DFT (r2SCAN) gives Sr₃Ir₂O₇ in P2/c, no. 13 an E_form of -2.02 eV atom⁻¹.